Simulation summary

We ran hybrid DFT (HSE06) on a Si dangling bond (backed by three Si, a centre of the Pb family) near the interface of SiO2 on Si0.75Ge0.25(110) strained to Si (0.9 Å into the Si0.75Ge0.25 from interface 1, total charge +1, reaction: Si-H + H in a bond of the channel → bare Si + H2) (remark: one path at one site in one model; this method missed its lab check) and found that its energy of the initial state relative to the neutral dangling bond alone, H2 in the gas and a hole at the valence edge of Si0.75Ge0.25 is -0.17 eV, its energy of the transition state relative to the neutral dangling bond alone, H2 in the gas and a hole at the valence edge of Si0.75Ge0.25 is 0.76 eV and its energy of the final state relative to the neutral dangling bond alone, H2 in the gas and a hole at the valence edge of Si0.75Ge0.25 is 0.18 eV.